Computed values

| Crystal | Space group | System | Method | Remark | Hole density-of-states effective mass (HSE06) [mₑ] |
|---|---|---|---|---|---|
| Cu2BeSiTe4 | I-4 | carriers: holes | HSE06 with spin-orbit coupling where it matters, at 300 K | - | 0.37 |
| tetragonal CdIn2GeN4 | I-42m, tetragonal | - | HSE06 with spin-orbit coupling where it matters, at 300 K | - | 1.13 |
| defect chalcopyrite ZnGa2Te4 | - | - | HSE06 with spin-orbit coupling where it matters, at 300 K | - | 0.57 |
| monoclinic Tl2Hg3Te4 | C2/c, monoclinic | - | HSE06 with spin-orbit coupling where it matters, at 300 K | - | 0.43 |
| hexagonal Ba3(BO3)As | P6_3/mmc, hexagonal | carriers: holes | HSE06 with spin-orbit coupling where it matters, at 300 K | - | 3.56 |
| cubic ZnTe | - | - | HSE06 with spin-orbit coupling where it matters, at 300 K | - | 0.72 |
| orthorhombic DyWB4 | Pbam, orthorhombic | - | HSE06 with spin-orbit coupling where it matters, at 300 K | without spin-orbit coupling | 1.12 |
| orthorhombic BiGaTe | Pnma, orthorhombic | - | HSE06 with spin-orbit coupling where it matters, at 300 K | - | 0.65 |